When Ag2Cu3O6 in P-1, #2 (double counting: following, bands: r2scan, kelvin: 600) is calculated with r²SCAN+DMFT at 600 K, paramagnetic, the electronic heat capacity coefficient γ by DMFT, per formula unit is 15.0 mJ/(mol K²) and the largest instantaneous local moment along one axis by DMFT is 0.85 μB.